With LDA, we obtain for a substitutional I impurity at the Se site (site 3 of 4) in Se8VW3 (space group P-6m2, no. 187) (1-in-24 replacement) a density of states within about 0.4 eV of the Fermi level of 0.257 states/eV per atom, a spin polarisation near the Fermi level of -9.46 %, a net spin moment of the cell of 1.516 μB and a largest spin moment on one atom of 0.543 μB.

Calculations on the Li2N2U(11-20) surface (space group P-3m1, no. 164) (3.4 Å thick layer) with r²SCAN (remark: doubtful: it includes the strain energy of another functional's geometry) yield a surface energy of 1.03 J/m².

With PBEsol+DMFT, we obtain for a substitutional Ag impurity at the Ge site in L12 Fe3Ge (12.5% Ag substitution) a largest lasting moment of a d shell in the paramagnet of 1.585 μB and a largest instantaneous moment of a d shell of 2.228 μB.

Calculations on the (100) surface of Ru2NiCuAl4 (space group I4mm) (6.0 Å film) with HSE06 yield a theoretical band gap of 0.00 eV.